Simulation summary

| crystal | system | method | remark | result |
|---|---|---|---|---|
| non-crystalline In–Ga–Zn oxide with [In]:[Ga]:[Zn] = 2:1:2 | O atom (neighbours Zn at 1.95 Å (which has 4 O), In at 2.09 Å (6 O), In at 2.20 Å (6 O)), defect-free, melt-quenched sample 3, broadened by 1 eV, energy scale aligned to the experimental peak of ZnO | r2SCAN with half a core hole | such values missed their lab check; a learned potential made the glass | leading-edge position of the O K-edge XAS at σ_abs = 0.25 Mb 531.06 eV; intensity-weighted mean energy of the O K-edge absorption (528–548 eV) 538.39 eV; 1st peak energy in O K-XANES (of 4 peaks) 533.2 eV; O K-edge XAS peak position (peak 2 of 4) 535.7 eV; photon energy at the 3rd of 4 O K-edge absorption maxima 537.9 eV; location of the 4th of 4 maxima in the O K-edge absorption cross-section 540.5 eV |
| non-crystalline In–Ga–Zn oxide with [In]:[Ga]:[Zn] = 1:3:6 | O atom (neighbours Ga at 1.83 Å (which has 4 O), Zn at 1.99 Å (4 O), Zn at 2.08 Å (5 O), Ga at 2.21 Å (5 O)), defect-free, melt-quenched sample 2, broadened by 1 eV, energy scale aligned to the experimental peak of ZnO | r2SCAN with half a core hole | such values missed their lab check; a learned potential made the glass | leading-edge position of the O K-edge XAS at σ_abs = 0.25 Mb 532.64 eV; intensity-weighted mean energy of the O K-edge absorption (528–548 eV) 538.86 eV; 1st peak energy in O K-XANES (of 3 peaks) 535.4 eV; O K-edge XAS peak position (peak 2 of 3) 540.8 eV; photon energy at the 3rd of 3 O K-edge absorption maxima 543.4 eV |
| amorphous In-Ga-Zn oxide (In:Ga:Zn = 1:3:2) | O atom (neighbours Ga at 1.84 Å (which has 4 O), Ga at 1.85 Å (4 O), Zn at 1.97 Å (4 O)), defect-free, quenched sample 2, 1 eV broadening, energy scale calibrated to ZnO's measured peak | r2SCAN with half a core hole | such values missed their lab check; a learned potential made the glass | leading-edge position of the O K-edge XAS at σ_abs = 0.25 Mb 532.97 eV; intensity-weighted mean energy of the O K-edge absorption (528–548 eV) 538.85 eV; 1st peak energy in O K-XANES (of 2 peaks) 536.0 eV; O K-edge XAS peak position (peak 2 of 2) 538.0 eV |
| amorphous InGaZnO4 | O atom (neighbours Ga at 1.91 Å (which has 4 O), In at 2.21 Å (4 O), In at 2.33 Å (6 O), In at 2.42 Å (6 O); 1.95 Å from the defect) at an O vacancy (charge +2; the missing O was bonded to 3 In and 1 Zn; nearest metals In at 2.2 Å, Zn at 2.3 Å, In at 2.4 Å, In at 2.6 Å and Ga at 3.1 Å), 1 eV broadening, energy scale calibrated to ZnO's measured peak | r2SCAN with a full core hole | such values missed their lab check; a learned potential made the glass | leading-edge position of the O K-edge XAS at σ_abs = 0.25 Mb 531.97 eV; intensity-weighted mean energy of the O K-edge absorption (528–548 eV) 538.07 eV; 1st peak energy in O K-XANES (of 3 peaks) 533.2 eV; O K-edge XAS peak position (peak 2 of 3) 540.3 eV; photon energy at the 3rd of 3 O K-edge absorption maxima 546.5 eV |
| non-crystalline In–Ga–Zn oxide with [In]:[Ga]:[Zn] = 2:1:1 | O atom (neighbours Zn at 1.90 Å (which has 4 O), Ga at 1.97 Å (5 O), In at 2.05 Å (6 O)), defect-free, melt-quenched sample 3, broadened by 1 eV, energy scale aligned to the experimental peak of ZnO | LAK with a full core hole on r2SCAN geometries | such values missed their lab check; a learned potential made the glass | leading-edge position of the O K-edge XAS at σ_abs = 0.25 Mb 531.45 eV; intensity-weighted mean energy of the O K-edge absorption (528–548 eV) 538.61 eV; 1st peak energy in O K-XANES (of 4 peaks) 533.7 eV; O K-edge XAS peak position (peak 2 of 4) 537.8 eV; photon energy at the 3rd of 4 O K-edge absorption maxima 539.6 eV; location of the 4th of 4 maxima in the O K-edge absorption cross-section 541.4 eV |
| non-crystalline In–Ga–Zn oxide with [In]:[Ga]:[Zn] = 10:1:1 | O atom (neighbours Zn at 1.92 Å (which has 4 O), In at 2.07 Å (6 O), In at 2.11 Å (6 O)), defect-free, melt-quenched sample 3, broadened by 1 eV, energy scale aligned to the experimental peak of ZnO | r2SCAN with half a core hole | such values missed their lab check; a learned potential made the glass | leading-edge position of the O K-edge XAS at σ_abs = 0.25 Mb 530.77 eV; intensity-weighted mean energy of the O K-edge absorption (528–548 eV) 538.64 eV; 1st peak energy in O K-XANES (of 5 peaks) 532.9 eV; O K-edge XAS peak position (peak 2 of 5) 535.4 eV; photon energy at the 3rd of 5 O K-edge absorption maxima 538.2 eV; location of the 4th of 5 maxima in the O K-edge absorption cross-section 541.0 eV |
| amorphous Ga2O3 | O atom (neighbours Ga at 1.81 Å (which has 5 O), Ga at 1.90 Å (6 O), Ga at 2.23 Å (5 O)), defect-free, quenched sample 3, 1 eV broadening, energy scale calibrated to ZnO's measured peak | LAK with a full core hole on r2SCAN geometries | such values missed their lab check; a learned potential made the glass | leading-edge position of the O K-edge XAS at σ_abs = 0.25 Mb 532.23 eV; intensity-weighted mean energy of the O K-edge absorption (528–548 eV) 538.85 eV; 1st peak energy in O K-XANES (of 3 peaks) 533.9 eV; O K-edge XAS peak position (peak 2 of 3) 537.3 eV; photon energy at the 3rd of 3 O K-edge absorption maxima 539.8 eV |
| amorphous In₂O₃ | O atom (neighbours In at 2.06 Å (which has 5 O), In at 2.26 Å (6 O), In at 2.33 Å (6 O), In at 2.37 Å (6 O)), defect-free, melt-quenched sample 3, broadened by 1 eV, energy scale aligned to the experimental peak of ZnO | LAK with a full core hole on r2SCAN geometries | such values missed their lab check; a learned potential made the glass | leading-edge position of the O K-edge XAS at σ_abs = 0.25 Mb 531.34 eV; intensity-weighted mean energy of the O K-edge absorption (528–548 eV) 538.03 eV; 1st peak energy in O K-XANES (of 3 peaks) 533.3 eV; O K-edge XAS peak position (peak 2 of 3) 537.6 eV; photon energy at the 3rd of 3 O K-edge absorption maxima 545.1 eV |